Simulation summary

| formula | symmetry | system | functional | result |
|---|---|---|---|---|
| WSSe | P3̄m1 | [11̄00], [112̄0] shear strain component = +1.5% | PBE+D3(BJ) | ⟨d_NN⟩ 2.447 Å; minimum distance from W to its nearest neighbors 2.407 Å; distance from tungsten to the furthest atom in its first coordination sphere 2.537 Å |
| BaPbAl4Te8 | P422 | +3% biaxial strain in the (001) plane, other dimensions held | PBE | ⟨d_NN⟩ 2.799 Å; minimum distance from Al to its nearest neighbors 2.652 Å; distance from aluminum to the furthest atom in its first coordination sphere 2.680 Å |
| SnS₂ (tin disulfide) | - | sheet, both in-plane lattice constants changed by +3% | LDA | ⟨d_NN⟩ 2.578 Å; vertical height h between the lowest and highest atoms 2.854 Å; minimum distance from Sn to its nearest neighbors 2.578 Å; distance from tin to the furthest atom in its first coordination sphere 2.578 Å |
| MgSc₆HfO₁₂ | C2 | -1.5% (001) biaxial strain, out-of-plane dimension fixed | PBE | ⟨d_NN⟩ 1.997 Å; minimum distance from Mg to its nearest neighbors 2.024 Å; distance from magnesium to the furthest atom in its first coordination sphere 3.144 Å |
| Cd₅Hg₃S₇Se | R3m | ε = +4.5% along [0001], all other strain components zero | PBE | ⟨d_NN⟩ 2.624 Å; minimum distance from S to its nearest neighbors 2.610 Å; distance from sulfur to the furthest atom in its first coordination sphere 2.661 Å |
| Ge2SiN4 | P21/m | +3% biaxial strain in the (001) plane, other dimensions held | PBE | ⟨d_NN⟩ 1.819 Å; minimum distance from Ge to its nearest neighbors 1.874 Å; distance from germanium to the furthest atom in its first coordination sphere 1.904 Å |
| YPd₂Si₂ | I4/mmm | same cell size and shape as YNi₂Si₂ | PBEsol | ⟨d_NN⟩ 2.402 Å; average distance from the Pd site to its 4 nearest neighbors 2.340 Å |
| cubic trivanadium silicide | - | +1% (111) biaxial strain, out-of-plane dimension fixed | r2SCAN | ⟨d_NN⟩ 2.424 Å; minimum distance from Si to its nearest neighbors 2.632 Å; distance from silicon to the furthest atom in its first coordination sphere 2.633 Å |